1. K₆IBr₅ (space group C2/m, monoclinic): r2SCAN+rVV10 K 3p orbital occupancy per atom 6.0, VBM-referenced center of mass of the occupied K 3p partial DOS -11.76 eV, I 5p orbital occupancy per atom 5.7, VBM-referenced center of mass of the occupied I 5p partial DOS -0.23 eV, Br 4p orbital occupancy per atom 5.8, VBM-referenced center of mass of the occupied Br 4p partial DOS -0.78 eV
2. Mg4Hf (space group I4/mmm): DFT-r2SCAN Hf 5d orbital occupancy per atom 3.6, occupied Hf 5d band center relative to the Fermi level -1.20 eV
3. Au2GeV2Se4 (space group P21/c): r2SCAN+rVV10 Au 5d orbital occupancy per atom 9.6, occupied Au 5d band center relative to the Fermi level -4.65 eV, Ge 4s orbital occupancy per atom 1.7, occupied Ge 4s band center relative to the Fermi level -8.39 eV, Ge 4p orbital occupancy per atom 2.7, occupied Ge 4p band center relative to the Fermi level -4.08 eV
4. Sc₁₀Ge₄N₃ (space group I4/mmm, tetragonal): DFT-r2SCAN Sc 3d orbital occupancy per atom 1.8, occupied Sc 3d band center relative to the Fermi level -2.70 eV, Ge 4s orbital occupancy per atom 1.4, occupied Ge 4s band center relative to the Fermi level -9.09 eV, Ge 4p orbital occupancy per atom 3.5, occupied Ge 4p band center relative to the Fermi level -2.81 eV
5. Ba₂RhPtIn₄ (space group Amm2, orthorhombic): DFT-r2SCAN Ba 5p orbital occupancy per atom 5.9, occupied Ba 5p band center relative to the Fermi level -13.78 eV, Rh 4d orbital occupancy per atom 8.6, occupied Rh 4d band center relative to the Fermi level -1.94 eV, Pt 5d orbital occupancy per atom 9.2, occupied Pt 5d band center relative to the Fermi level -3.13 eV
6. RbYPuCl₆ (space group P-31c, trigonal): r2SCAN+U Rb 4p orbital occupancy per atom 6.0, VBM-referenced center of mass of the occupied Rb 4p partial DOS -12.90 eV, Y 4d orbital occupancy per atom 1.3, VBM-referenced center of mass of the occupied Y 4d partial DOS -6.14 eV, Pu 6d orbital occupancy per atom 0.9, VBM-referenced center of mass of the occupied Pu 6d partial DOS -5.98 eV
7. C₆H₂₄Ba₂N₂NiO₂₄ (space group P-1, triclinic): r2SCAN+U+rVV10 Ba 5p orbital occupancy per atom 6.0, VBM-referenced center of mass of the occupied Ba 5p partial DOS -10.17 eV, Ni 3d orbital occupancy per atom 8.2, VBM-referenced center of mass of the occupied Ni 3d partial DOS -2.15 eV, C 2p orbital occupancy per atom 2.2, VBM-referenced center of mass of the occupied C 2p partial DOS -5.52 eV
8. PtIn₆Ga₂O₈ (space group Fm-3m, cubic): DFT-r2SCAN Pt 5d orbital occupancy per atom 8.9, VBM-referenced center of mass of the occupied Pt 5d partial DOS -2.62 eV, In 5s orbital occupancy per atom 0.9, VBM-referenced center of mass of the occupied In 5s partial DOS -4.18 eV, In 5p orbital occupancy per atom 1.1, VBM-referenced center of mass of the occupied In 5p partial DOS -2.99 eV
9. La₂Pd₃ZnGe₄ (space group P-4m2, tetragonal): DFT-r2SCAN La 5d orbital occupancy per atom 2.2, occupied La 5d band center relative to the Fermi level -2.54 eV, La 4f orbital occupancy per atom 0.2, occupied La 4f band center relative to the Fermi level -1.79 eV, Pd 4d orbital occupancy per atom 9.2, occupied Pd 4d band center relative to the Fermi level -3.66 eV
10. KPuSn₂F₈ (space group P-1, triclinic): r2SCAN+U K 3p orbital occupancy per atom 6.0, VBM-referenced center of mass of the occupied K 3p partial DOS -12.85 eV, Pu 6d orbital occupancy per atom 0.9, VBM-referenced center of mass of the occupied Pu 6d partial DOS -5.76 eV, Pu 5f orbital occupancy per atom 5.2, VBM-referenced center of mass of the occupied Pu 5f partial DOS -0.39 eV
11. La₄YAs₅ (space group I4/m, tetragonal): r2SCAN+rVV10 La 5d orbital occupancy per atom 1.9, La 4f orbital occupancy per atom 0.2, occupied La 4f band center relative to the Fermi level -1.22 eV, Y 4d orbital occupancy per atom 1.8, As 4s orbital occupancy per atom 1.6, occupied As 4s band center relative to the Fermi level -9.66 eV
12. Ba₂CeUSe₆ (space group P2₁/c, monoclinic): r2SCAN+rVV10 U 5f orbital occupancy per atom 2.8, occupied U 5f band center relative to the Fermi level -1.89 eV, Se 4p orbital occupancy per atom 4.7, occupied Se 4p band center relative to the Fermi level -2.73 eV
13. NaSbTe₂ (space group R-3m, rhombohedral): r2SCAN+rVV10 Sb 5s orbital occupancy per atom 2.0, VBM-referenced center of mass of the occupied Sb 5s partial DOS -8.46 eV, Sb 5p orbital occupancy per atom 2.6, Te 5s orbital occupancy per atom 1.8, VBM-referenced center of mass of the occupied Te 5s partial DOS -10.71 eV, Te 5p orbital occupancy per atom 4.6
14. Ra₂GdCu₂CoO₇ (space group Pmmm, orthorhombic): r2SCAN+U Gd 5d orbital occupancy per atom 1.2, VBM-referenced center of mass of the occupied Gd 5d partial DOS -3.39 eV, Gd 4f orbital occupancy per atom 7.1, VBM-referenced center of mass of the occupied Gd 4f partial DOS -3.02 eV, Cu 3d orbital occupancy per atom 9.2, VBM-referenced center of mass of the occupied Cu 3d partial DOS -4.05 eV
15. Rb₄ThMo₄O₁₆ (space group C2/c, monoclinic): DFT-r2SCAN Mo 4d orbital occupancy per atom 3.4, VBM-referenced center of mass of the occupied Mo 4d partial DOS -3.38 eV, O 2p orbital occupancy per atom 4.8, VBM-referenced center of mass of the occupied O 2p partial DOS -1.71 eV
16. Rb₃K₃Te₂S₄ (space group P-62m, hexagonal): r2SCAN+rVV10 Rb 4p orbital occupancy per atom 6.0, VBM-referenced center of mass of the occupied Rb 4p partial DOS -11.26 eV, K 3p orbital occupancy per atom 6.0, VBM-referenced center of mass of the occupied K 3p partial DOS -13.59 eV, Te 5s orbital occupancy per atom 1.8, VBM-referenced center of mass of the occupied Te 5s partial DOS -10.18 eV
17. KCuTiSe₃ (space group P2₁/m, monoclinic): DFT-r2SCAN K 3p orbital occupancy per atom 6.0, VBM-referenced center of mass of the occupied K 3p partial DOS -14.48 eV, Cu 3d orbital occupancy per atom 9.7, VBM-referenced center of mass of the occupied Cu 3d partial DOS -2.66 eV, Ti 3d orbital occupancy per atom 2.6, VBM-referenced center of mass of the occupied Ti 3d partial DOS -2.92 eV
18. TlInP2Se6 (space group P-1): r2SCAN+rVV10 Tl 6s orbital occupancy per atom 1.9, VBM-referenced center of mass of the occupied Tl 6s partial DOS -4.05 eV, Tl 6p orbital occupancy per atom 0.9, In 5s orbital occupancy per atom 1.0, VBM-referenced center of mass of the occupied In 5s partial DOS -5.94 eV, In 5p orbital occupancy per atom 1.6
19. ordered Mg₀.₅Zn₀.₅Ga₂ (space group Pmmm, orthorhombic): DFT-r2SCAN Zn 3d orbital occupancy per atom 9.9, occupied Zn 3d band center relative to the Fermi level -7.82 eV, Ga 4s orbital occupancy per atom 1.3, occupied Ga 4s band center relative to the Fermi level -5.69 eV, Ga 4p orbital occupancy per atom 2.3, occupied Ga 4p band center relative to the Fermi level -4.03 eV
20. Y₃InGa₃ (space group C2/m, monoclinic): DFT-r2SCAN Y 4d orbital occupancy per atom 2.0, occupied Y 4d band center relative to the Fermi level -1.73 eV, In 5s orbital occupancy per atom 1.0, occupied In 5s band center relative to the Fermi level -6.36 eV, In 5p orbital occupancy per atom 2.1, occupied In 5p band center relative to the Fermi level -3.27 eV
21. Co₄NiRhIr₂ (space group P4/mmm, tetragonal): DFT-r2SCAN Ir 5d orbital occupancy per atom 8.1, occupied Ir 5d band center relative to the Fermi level -3.32 eV
22. MgAu4Zn2Ga (space group R-3m): DFT-r2SCAN Ga 4p orbital occupancy per atom 2.8, occupied Ga 4p band center relative to the Fermi level -4.40 eV
23. Ba₃ScBi₃ (space group Cmce, orthorhombic): r2SCAN+rVV10 Bi 6p orbital occupancy per atom 4.7, VBM-referenced center of mass of the occupied Bi 6p partial DOS -1.15 eV
24. Hg₂GePo₄ (space group I-4, tetragonal): r2SCAN+rVV10 Hg 5d orbital occupancy per atom 10, occupied Hg 5d band center relative to the Fermi level -7.13 eV, Ge 4s orbital occupancy per atom 1.5, occupied Ge 4s band center relative to the Fermi level -8.99 eV, Ge 4p orbital occupancy per atom 2.5, occupied Ge 4p band center relative to the Fermi level -4.06 eV
25. Tl₄PbSe₃ (space group I4/mcm, tetragonal): r2SCAN+rVV10 Se 4p orbital occupancy per atom 4.5, VBM-referenced center of mass of the occupied Se 4p partial DOS -2.35 eV
26. Sr₂Mg₃Pd₂ (space group C2/m, monoclinic): DFT-r2SCAN Pd 4d orbital occupancy per atom 9.7, occupied Pd 4d band center relative to the Fermi level -2.97 eV
27. Li₂CrTc₃O₈ (space group R3m, rhombohedral): r2SCAN+U Cr 3d orbital occupancy per atom 4.1, VBM-referenced center of mass of the occupied Cr 3d partial DOS -3.67 eV, Tc 4d orbital occupancy per atom 5.0, VBM-referenced center of mass of the occupied Tc 4d partial DOS -4.60 eV, O 2p orbital occupancy per atom 4.9, VBM-referenced center of mass of the occupied O 2p partial DOS -5.53 eV
28. ScTaPt₂ (space group Amm2, orthorhombic): DFT-r2SCAN Sc 3d orbital occupancy per atom 1.9, occupied Sc 3d band center relative to the Fermi level -2.83 eV, Ta 5d orbital occupancy per atom 4.0, occupied Ta 5d band center relative to the Fermi level -2.72 eV, Pt 5d orbital occupancy per atom 8.9, occupied Pt 5d band center relative to the Fermi level -4.18 eV
29. K₃SiH₇ (space group C2/m, monoclinic): DFT-r2SCAN K 3p orbital occupancy per atom 6.0, VBM-referenced center of mass of the occupied K 3p partial DOS -13.90 eV, Si 3p orbital occupancy per atom 2.7, VBM-referenced center of mass of the occupied Si 3p partial DOS -4.09 eV, H 1s orbital occupancy per atom 1.3, VBM-referenced center of mass of the occupied H 1s partial DOS -2.39 eV
30. C₆H₁₆CoN₁₀O₈ (space group P-1, triclinic): r2SCAN+rVV10 Co 3d orbital occupancy per atom 7.2, VBM-referenced center of mass of the occupied Co 3d partial DOS -1.74 eV, C 2p orbital occupancy per atom 2.0, VBM-referenced center of mass of the occupied C 2p partial DOS -7.06 eV, O 2p orbital occupancy per atom 4.9, VBM-referenced center of mass of the occupied O 2p partial DOS -5.26 eV
31. MgZn₂As₂ (space group P-3m1, trigonal): DFT-r2SCAN Zn 3d orbital occupancy per atom 10, VBM-referenced center of mass of the occupied Zn 3d partial DOS -7.63 eV, As 4s orbital occupancy per atom 1.8, VBM-referenced center of mass of the occupied As 4s partial DOS -11.24 eV, As 4p orbital occupancy per atom 4.8, VBM-referenced center of mass of the occupied As 4p partial DOS -3.13 eV
32. RbKGeSe₂S (space group C2/m, monoclinic): r2SCAN+rVV10 Rb 4p orbital occupancy per atom 6.0, VBM-referenced center of mass of the occupied Rb 4p partial DOS -10.25 eV, K 3p orbital occupancy per atom 6.0, VBM-referenced center of mass of the occupied K 3p partial DOS -13.04 eV, Ge 4s orbital occupancy per atom 1.2, VBM-referenced center of mass of the occupied Ge 4s partial DOS -9.36 eV